Calculated properties

r2SCAN molecular dynamics predicts that a recoiling O atom in Al2O3 (corundum structure, bonded to 4 Al, 190-atom cell at 0 K, kicked about 3° off the line of one of its bonds, towards that neighbour, 3° from pointing at a bonded neighbour, 120° from the c axis, on a line that passes 0.1 Å from the Al atom 1.9 Å ahead, one trajectory after a recoil of 42.8 eV) has a distance between the recoiling atom and its original site 27.92 fs into the recoil of 0.89 Å, a distance between the recoiling atom and its original site 42.41 fs into the recoil of 1.07 Å, a distance between the recoiling atom and its original site 63.46 fs into the recoil of 0.50 Å, a distance between the recoiling atom and its original site 92.73 fs into the recoil of 0.16 Å, a distance between the recoiling atom and its original site 139.77 fs into the recoil of 0.21 Å and a distance between the recoiling atom and its original site 209.9 fs into the recoil of 0.13 Å.
r2SCAN molecular dynamics gives a recoiling N atom in Si3N4 (β-Si3N4 structure, on a threefold axis, bonded to 3 Si, 182-atom cell at 0 K, kicked along [0.03 -0.27 0.24 1], 41° from pointing at a bonded neighbour, on a line that passes 0.9 Å from the N atom 2.7 Å ahead, one trajectory after a recoil of 17.2 eV) a distance between the recoiling atom and its original site 2.99 fs into the recoil of 0.45 Å, a distance between the recoiling atom and its original site 3.8 fs into the recoil of 0.55 Å, a distance between the recoiling atom and its original site 5.6 fs into the recoil of 0.77 Å, a distance between the recoiling atom and its original site 7.67 fs into the recoil of 0.97 Å, a distance between the recoiling atom and its original site 12.47 fs into the recoil of 1.32 Å and a distance between the recoiling atom and its original site 17.65 fs into the recoil of 1.53 Å.
r2SCAN molecular dynamics predicts that a knocked-on carbon atom in hexagonal silicon carbide (space group P6₃mc) (4H polytype, on one of the polytype's inequivalent sites, bonded to 4 Si, 192-atom cell at 0 K, kicked along [0.59 -1 0.41 -0.04], 34° from pointing at a bonded neighbour, on a line that passes 0.4 Å from the C atom 3.0 Å ahead, one trajectory after a recoil of 29.7 eV) has a distance between the recoiling atom and its original site 2.58 fs into the recoil of 0.55 Å, a distance between the recoiling atom and its original site 3.63 fs into the recoil of 0.75 Å, a distance between the recoiling atom and its original site 4.73 fs into the recoil of 0.94 Å, a distance between the recoiling atom and its original site 7.24 fs into the recoil of 1.31 Å, a distance between the recoiling atom and its original site 10.75 fs into the recoil of 1.80 Å and a distance between the recoiling atom and its original site 16.13 fs into the recoil of 2.45 Å.
r2SCAN molecular dynamics gives a recoiling Si atom in Si (space group Fd-3m) (bonded to 4 Si, 144-atom cell at 0 K, kicked along [-1 0.19 0], 47° from pointing at a bonded neighbour, on a line that passes 1.5 Å from the Si atom 4.3 Å ahead, one trajectory after a recoil of 22.6 eV) a distance between the recoiling atom and its original site 36.92 fs into the recoil of 3.51 Å, a distance between the recoiling atom and its original site 56.41 fs into the recoil of 3.85 Å and a distance between the recoiling atom and its original site 82.99 fs into the recoil of 3.79 Å.
r2SCAN molecular dynamics gives a knocked-on oxygen atom in hafnium oxide (monoclinic baddeleyite structure, axes a < b < c, β = 99°, bonded to 4 Hf, 192-atom cell at 0 K, kicked along [-1 0.34 0.28], 20° from pointing at a bonded neighbour, on a line that passes 0.7 Å from the Hf atom 2.0 Å ahead, one trajectory after a recoil of 29.7 eV) (remark: the pseudopotentials are a few % off in the closest collision) a distance between the recoiling atom and its original site 28.26 fs into the recoil of 1.71 Å, a distance between the recoiling atom and its original site 42.46 fs into the recoil of 2.21 Å, a distance between the recoiling atom and its original site 61.99 fs into the recoil of 2.33 Å, a distance between the recoiling atom and its original site 92.83 fs into the recoil of 2.83 Å, a distance between the recoiling atom and its original site 140.58 fs into the recoil of 2.76 Å and a distance between the recoiling atom and its original site 210.61 fs into the recoil of 2.98 Å.